First-principles data

At the ωB97M-V//r2SCAN+rVV10 level, the etch step (*N)SiF3 + HF(g) + H2O(g) → *NH + H2O(g) + SiF4(g) (HF breaking the last Si-N back bond, with H2O as the proton's relay; once the site has reacted with 2 HF; the site also has a dative bond) on β-Si3N4(0001) with 6.0 NH2 and 6.0 NH per nm² (1.50 nm² cell) (remark: not checked against measurements; a proton is already shared or passed in the adsorbed state; the reference surface relaxed to a lower form) shows a co-adsorption energy of both molecules before reaction (negative if bound) of -1.33 eV.